Within DFT-LDA, an atomically thin sheet of As$_2$O$_9$Si$_3$ [#176] (2-layer-thick film) is found to have an E$_{vac}$ − E$_{CBM}$ of 1.61 eV. A neutral Sr-site vacancy (V$_{\mathrm{Sr}}$) in Mg$_2$Sr [#194] (36 atoms per supercell) was studied in AM05, where its density of states N(E) averaged over approximately E$_F$ ± 0.4 eV equals 0.706 states/eV per atom. Within PET-MAD-S 1.6 (machine-learned potential), the (100) surface plane of CdPbS$_2$ [#31] (film thickness 5.8 Å) is found to have a specific surface energy of 0.67 J/m2. An As atom occupying a Si lattice site (As$_{\mathrm{Si}}$) (next to 4 Si) in GeSi$_2$ [#156] (site fraction 1/16) was studied in HSE, where its theoretical largest energy gap near the Fermi level equals 0.449 eV and its theoretical energy of the lowest unoccupied state relative to the highest occupied state equals 0.000 eV.